Simulation summary

rev-vdW-DF2 run on HCOO adsorbed on Rh(211) precovered with 1.7 (MeCp) per nm², 1.78 nm² cell (remark: the layer has a lower arrangement that the search missed) finished: shortest O-Rh distance (adsorbate O, surface Rh) = 2.10 Å, longest O-C bond length in the adsorbate = 1.27 Å, C–H bond length in the adsorbate = 1.11 Å